Computed values

(0 0 1) Pt surface in #225, t<sub>film</sub> = 13.7 Å | RPBE | D(E) averaged from about 0.2 eV below to about 0.2 eV above E<sub>F</sub> 1.875 states/eV per atom
GeN<sub>4</sub>Si<sub>2</sub> in #9, point defect V<sub>N</sub><sup>×</sup> (site 3 of 4), relative to the pure elements, supercell of 28 atoms | DFT (LDA) (remark: doubtful: it includes the strain energy of another functional's geometry) | defect formation enthalpy ΔH<sub>f</sub> 5.70 eV
InN<sub>3</sub>Sc<sub>2</sub> in #139 | DFT-HSE06 | calculated maximum gap around the Fermi energy 1.634 eV | calculated energy gap between occupied and unoccupied states 1.634 eV
B2SbP in P-4m2 | DFT-PBE | calculated electronic band gap 0.56 eV
(1 0 0) As<sub>2</sub>GaIn<sub>2</sub>N surface in #119, t<sub>film</sub> = 4.0 Å | PBE+D3(BJ) | calculated min. direct gap 0.287 eV
Hf<sub>2</sub>NbO<sub>8</sub>Zr in #38, point defect V<sub>O</sub><sup>×</sup> (site 2 of 6), 24 atoms per supercell | DFT-PBEsol (remark: doubtful) | D(E) averaged from about 0.4 eV below to about 0.4 eV above E<sub>F</sub> 0.213 states/eV per atom
1T-NbSe<sub>2</sub> in #164, nanosheet, N = 2 layers | DFT-r2SCAN | calculated electronic band gap 0.00 eV [observed: bulk NbSe2 (trigonal prismatic polymorph): band gap 0 eV (a metal, no gap)]
CdHgBeTe3 in P3m1, (11-20) surface, 6.7 Å film | DFT-PBE | ionization potential 5.25 eV
Ga2AlAs3 in P1, neutral Ga-on-Al antisite (site 1 of 2), 24-atom cell, from the pure elements | PET-OMAD-S+D3(BJ) (machine-learned potential) | defect formation enthalpy ΔH<sub>f</sub> 0.18 eV
K2NiAs2 in Cmcm | DFT-PBE (remark: doubtful: it includes the strain energy of another functional's geometry) | heat of formation -0.41 eV atom⁻¹
InTe in #160, nanosheet, 1L | PBE0@PBE | CBM depth below vacuum 3.29 eV
(11-20) alpha-Li<sub>3</sub>N surface, t<sub>film</sub> = 12.6 Å | PBE+D3 | ionization potential 3.62 eV
HgSnTa<sub>6</sub> in #200 | SevenNet-l3i5 (machine-learned potential) | Hill-averaged shear modulus G<sub>H</sub> 35.46 GPa | isotropic Young's modulus in the Voigt–Reuss–Hill (VRH) scheme 100.0 GPa | elastic stiffness coefficient c<sub>11</sub> 290.2 GPa | elastic stiffness coefficient c<sub>12</sub> 133.2 GPa | elastic stiffness coefficient c<sub>44</sub> 19.46 GPa | ω<sub>max</sub>(Γ) of the simulation cell 176.0 cm^-1
(1 0 0) orthorhombic Ge<sub>2</sub>Mo surface, t<sub>film</sub> = 6.3 Å | DFT (LDA) (remark: doubtful: it includes the strain energy of another functional's geometry) | surface formation energy 2.13 J/m^2
(11-20) AsGa<sub>2</sub>N surface in #156, t<sub>film</sub> = 5.4 Å | PBE+D3(BJ) | ionization potential 5.02 eV
In<sub>2</sub>Ni in #140 | PET-OMat-S (machine-learned potential) | lowest zone-center optical phonon frequency (negative if imaginary) 64.12 cm^-1
(0 1 0) Cl<sub>3</sub>In<sub>4</sub>N<sub>3</sub> surface in #8, t<sub>film</sub> = 7.6 Å | PET-OMat-S (machine-learned potential) | surface formation energy 0.22 J/m^2
CSi<sub>3</sub> in #44 | DFT-PBEsol | bulk elastic modulus 132 GPa
Pb<sub>5</sub>Se<sub>6</sub>Sn in #12 | DFT-PBEsol | cell length a 7.425 Å | lattice parameter b 12.86 Å | unit-cell parameter c 7.427 Å | crystal density 8.087 g/cm³ | average nearest-neighbour interatomic distance 3.005 Å | ∠(a, c) of the conventional cell 109.5 degrees
Ag<sub>4</sub>Al<sub>5</sub>Cu in #187 | PET-OMat-S (machine-learned potential) | heat of formation -0.07 eV atom⁻¹
MgO in Fm-3m, (001) surface, 8.5 Å film | DFT-PBE | ionization potential 5.24 eV [observed: MgO (Fm-3m): ionisation energy 9.1 eV (UPS)]
(11-20) CCrNZr surface in #156, t<sub>film</sub> = 4.5 Å | DFT-PBEsol | surface formation energy 1.96 J/m^2
Pd2TeS3 in Pc | DFT-PBEsol | mean separation ⟨d⟩ between tellurium and its 3 closest neighbors 2.530 Å
(10-10) N<sub>3</sub>VZr<sub>2</sub> surface in #164, t<sub>film</sub> = 5.4 Å | DFT (LDA) (remark: doubtful: the gap is so narrow that the bands may be crossed or inverted) | calculated min. direct gap 0.261 eV